Calculated properties

Task: estimate the PBE0-D3(BJ)//ωB97X-D3(BJ) result for the metathesis reaction PtH(CH3)(CO)2 + SiH4 → PtH2(CO)2 + SiH3CH3 in the gas phase (remark: not checked against measurements; DFT didn't confirm the whole path).
Answer: enthalpy change at 298 K from the separated reactants to the singlet activated complex of step 1 of 2 59.6 kJ mol⁻¹

Q: What does ωB97M-V//ωB97X-D3(BJ) give for the gas-phase ligand exchange Nb((CH3)3CN)(N(CH3)2)3 + SiH2I2 → Nb((CH3)3CN)(N(CH3)2)2I + SiH2IN(CH3)2 (remark: not checked against measurements)?
A: The enthalpy change at 298 K from the separated reactants to the singlet activated complex of step 2 of 2 is -41.7 kJ mol⁻¹.